DFT results

Hg$_4$ZrCl$_5$ [Cmmm]
functional: r2SCAN+D4, for the best-conducting or the mean polarisation
energy of the lowest-lying plasmon mode for the most conducting or the mean polarization: 3.31 eV

GaSb$_2$O$_6$ [P4$_2$/mnm]
functional: r2SCAN, for the best-conducting or the mean polarisation
energy of the lowest-lying plasmon mode for the most conducting or the mean polarization: 1.48 eV

SrZr$_2$N$_3$ [P$\bar{3}$m1]
functional: r2SCAN+rVV10, for the best-conducting or the mean polarisation
energy of the lowest-lying plasmon mode for the most conducting or the mean polarization: 1.78 eV

Sc$_3$Hf$_2$Se$_6$ [C2/m]
functional: r2SCAN+rVV10, for the best-conducting or the mean polarisation
remark: above a zero of ε1 at 0.97 eV that is too damped to count
energy of the lowest-lying plasmon mode for the most conducting or the mean polarization: 19.52 eV

CaAlSi$_3$ [P3m1], wavelength: 200, thickness: 10
functional: r2SCAN, for the best-conducting or the mean polarisation
remark: above a zero of ε1 at 1.44 eV that is too damped to count
energy of the lowest-lying plasmon mode for the most conducting or the mean polarization: 15.07 eV

SrIn$_6$Al [Fm$\bar{3}$m], wavelength: 532, thickness: 10
functional: PBEsol, for the best-conducting or the mean polarisation
energy of the lowest-lying plasmon mode for the most conducting or the mean polarization: 11.22 eV

TlGaSe [P$\bar{3}$m1]
functional: r2SCAN, for the best-conducting or the mean polarisation
remark: above a zero of ε1 at 2.58 eV that is too damped to count
energy of the lowest-lying plasmon mode for the most conducting or the mean polarization: 13.96 eV

Ni$_2$SbTe$_2$ [P6$_3$/mmc]
functional: r2SCAN+rVV10, for the best-conducting or the mean polarisation
remark: above a zero of ε1 at 0.81 eV that is too damped to count
energy of the lowest-lying plasmon mode for the most conducting or the mean polarization: 18.20 eV

Y$_3$Ru$_2$Ge$_3$ [Cmcm], wavelength: 633, thickness: 10
functional: r2SCAN, for the best-conducting or the mean polarisation
energy of the lowest-lying plasmon mode for the most conducting or the mean polarization: 16.55 eV

Li$_2$ZnIn$_2$ [P4/m]
functional: r2SCAN, for the best-conducting or the mean polarisation
energy of the lowest-lying plasmon mode for the most conducting or the mean polarization: 11.70 eV

BaSrCu2Si2 [P-3m1], wavelength: 633, thickness: 10
functional: r2SCAN, for the best-conducting or the mean polarisation
energy of the lowest-lying plasmon mode for the most conducting or the mean polarization: 2.97 eV

LuYC$_2$Br$_2$ [Cm]
functional: r2SCAN+rVV10, for the best-conducting or the mean polarisation
energy of the lowest-lying plasmon mode for the most conducting or the mean polarization: 2.56 eV

SrSi2 [P6/mmm]
functional: r2SCAN, for the best-conducting or the mean polarisation
energy of the lowest-lying plasmon mode for the most conducting or the mean polarization: 2.52 eV

PtCd$_3$ [P4/mmm]
functional: r2SCAN, for the best-conducting or the mean polarisation
energy of the lowest-lying plasmon mode for the most conducting or the mean polarization: 8.65 eV

Mg$_6$Ta$_2$SiC [P3m1]
functional: r2SCAN, for the best-conducting or the mean polarisation
energy of the lowest-lying plasmon mode for the most conducting or the mean polarization: 15.44 eV

Ca$_3$MgCd$_4$Zn$_2$ [P4/mbm], wavelength: 633, thickness: 10
functional: PBEsol, for the best-conducting or the mean polarisation
energy of the lowest-lying plasmon mode for the most conducting or the mean polarization: 9.59 eV